We ran revPBE on PdMn in P4/mmm (remark: not the ground state) and found that its density of states within about 0.2 eV of the Fermi energy is 0.412 states/eV per atom, its average electron speed at the Fermi level is 5.698 10⁵ m/s, its spin polarization near the Fermi level is -38.11 % and its largest local magnetic moment (spin contribution) is 3.807 μ_B. Measurements on PdMn (CuAuI type, P4/mmm) find an ordered moment of 4.4 μB (for Mn, 298 K, neutron diffraction).

We ran TPSS on rhombohedral HfV4C2N3 in R3m (at 8 GPa) and found that its density of states within about 0.2 eV of the Fermi energy is 0.616 states/eV per atom.

When hexagonal ScMgGe in P63/mmc is calculated with rSCAN, the density of states within about 0.2 eV of the Fermi energy is 0.378 states/eV per atom.

When CsCl-type ZrPd is calculated with DFT-PBEsol, the density of states within about 0.2 eV of the Fermi energy is 1.147 states/eV per atom and the average electron speed at the Fermi level is 4.982 10⁵ m/s.

We ran DFT-r2SCAN on A15 Nb3Ge in Pm-3n and found that its density of states within about 0.2 eV of the Fermi energy is 1.307 states/eV per atom.

We ran vdW-DF-C09 on a 2D sheet of ReSSe and found that its density of states within about 0.2 eV of the Fermi energy is 0.441 states/eV per atom.

When HfMoN2 in P-6m2 is calculated with DFT-PBEsol, the density of states within about 0.2 eV of the Fermi energy is 0.279 states/eV per atom and the average electron speed at the Fermi level is 2.380 10⁵ m/s.

We ran WC on trigonal Ga2NP in P3m1 ([0001] axis strained uniaxially by +1.2%) and found that its density of states within about 0.2 eV of the Fermi energy is 0.090 states/eV per atom.